1. ClF6K (space group No. 148): PET-MAD-S 1.6+D3(BJ) (machine-learned potential) B_0 23 GPa
2. InBi (space group P-6m2), (11-20) surface, 8.6 Å film: AM05 calculated energy band gap 0.00 eV
3. L12 FeNi3, beryllium dopant on a nickel site, 1 in 24: r²SCAN (remark: doubtful) net spin magnetisation per cell 40.13 μB
4. NiS6Ti3 (space group No. 163): optPBE-vdW DOS near E_F (about ±0.4 eV) 0.480 states/eV per atom
5. CHf4N6Zr3 (space group No. 8), fluorine dopant on a nitrogen site (site 6 of 6), 1 in 18: HSE DOS near E_F (about ±0.4 eV) 0.260 states/eV per atom
6. AlAs2In3N2 (space group No. 8), (010) facet, 9.1 Å film: r²SCAN+rVV10 ionisation energy 4.85 eV
7. CdCl6InTi (space group No. 149), (11-20) facet, 6.6 Å film: GGA-PBEsol magnetic moment 0.11 Bohr magnetons per atom
8. RuCo3Ge3Si (space group R3), neutral Ru-on-Ge antisite, 32-atom cell, from the pure elements: r²SCAN (remark: doubtful: it includes the strain energy of another functional's geometry) defect formation energy 1.47 eV
9. SSe5Sn5 (space group No. 12), (100) facet, 18.3 Å film: GGA-PBEsol E_vac − E_F 4.98 eV
10. YSc5S6 (space group C2/m): PET-MAD-S 1.6 (machine-learned potential) lowest optical-branch frequency at the BZ center (negative for an imaginary mode) 113.0 1/cm
11. O4VW (space group No. 31): MVS DOS near E_F (about ±0.4 eV) 0.333 states/eV per atom, spin polarisation of the electronic states near the Fermi level 62.23 %, maximum local spin moment 1.658 μB
12. LaRhCuZn (space group R3m): MACE-MPA-0 (machine-learned potential) Hill-averaged shear modulus G_H 22.65 GPa, E_VRH 61.03 GPa, elastic tensor component C11 99.02 GPa, elastic tensor component C12 43.72 GPa, elastic tensor component C13 51.60 GPa, elastic tensor component C33 111.2 GPa
13. weberite-type CrF7Na2Ni, neutral fluorine vacancy defect (next to 1 Cr and 1 Ni), 44-atom cell, from the pure elements: r²SCAN (remark: not the ground state) defect formation energy 5.46 eV
14. Fe4GaSc (space group No. 216), manganese dopant on an iron site, 1 in 16: r²SCAN unit cell dimension a 6.942 angstrom, average distance from the dopant site to its 6 nearest neighbors 2.505 angstrom, change in average atomic volume 0.908 %
15. Cu2In2Sb (space group No. 12): GGA-PBEsol (remark: without LO-TO splitting) highest phonon wavenumber at q = 0 (without LO–TO splitting) 214 1/cm
16. Al3AsBP3 (space group No. 25), (010) facet, 9.3 Å film: r²SCAN calculated smallest direct gap 0.959 eV